Simulation summary

| Crystal | Symmetry | Method | Result | expt. |
|---|---|---|---|---|
| Co2SiO4 | Fd-3m | r2SCAN | first-stage gravimetric O2 release capacity 15.2 % | - |
| 15R-ZnS | R3m | PBE | magnetization M 0.00 μB/atom | - |
| NH4IO4 | I41/a | r2SCAN+D4 | D_calc 3.14 g/cc; decomposition energy (negative if stable) 302 meV/atom | density 3.056 g/cm³ (tetragonal, 291 K) |
| Mn2CsF6 | Imma | HSE06 | Heyd–Scuseria–Ernzerhof (HSE06) energy gap E_g 1.13 eV | - |